Simulation summary

According to transition-state theory on optB88-vdW//r2SCAN+rVV10, the reaction O-H* + Mo(NtBu)2(NMe2)2 → O-Mo(NtBu)2(NMe2)* + HNMe2 (Mo(NtBu)2(NMe2)2 = bis(tert-butylimido)bis(dimethylamido)molybdenum) at a full inhibitor layer of acetic acid (bound by AcOH + OH* → C2H3O2* + H2O; 3.4 per nm²) on amorphous SiO₂ film surface with an areal OH density of 4.1/nm² (1.45 nm² cell, gas at 10 Pa) (remark: not checked against measurements; an unconfirmed saddle; one patch of a glass that a learned potential made; the slab has a lower form; with estimated vibrations) has a Arrhenius activation energy of the reaction from the adsorbed state (250 °C) of 0.63 eV, a log10 of the rate constant of the reaction from the adsorbed state in s⁻¹ (250 °C) of 5.3 and a log10 of the reaction probability per collision (250 °C) of -5.6.